Computed values

- InGaZnO$_4$ (amorphous, low density, 4.75 g/cm³), O atom (of a hydroxyl; neighbours Zn at 2.00 Å (which has 4 O), Zn at 2.01 Å (4 O), Zn at 2.06 Å (4 O); H at 0.998 Å; 1.0 Å from the defect) at interstitial H (charge -1; as a hydroxyl; nearest metals Zn at 2.4 Å, Zn at 2.4 Å, Zn at 2.5 Å, Zn at 2.5 Å and Ga at 2.6 Å): r²SCAN (remark: not checked against measurements; a learned potential made the glass; it may ionize in a larger cell; metals trap two of the electrons, and in HSE06 such forms are almost never as stable as charge +1; without the cell's charged background, about 0.2 eV higher per unit of positive charge; with the core hole its sign may differ) initial-state O 1s core-level binding energy shift relative to the O average in the defect-free film 0.51 eV, defect-induced initial-state shift in the O 1s binding energy of the same atom 0.56 eV